Calculated properties

Formula, Space group, Theory, Plasma energy in r2SCAN [eV], Phonon-limited resistivity at 77 K by Ziman's formula in r2SCAN [μΩ cm], Rise of the phonon-limited resistivity with temperature at 300 K in r2SCAN [% per K], Drude lifetime of the electrons at 300 K in r2SCAN [fs], Ratio of the highest to the lowest resistivity by direction, Phonon-limited resistivity at 300 K along the best direction [μΩ cm]
Lu2PtN2, I4/mmm, DFT (r2SCAN), 2.31, 2.79, 0.41, 49.7, 3.61, 13.96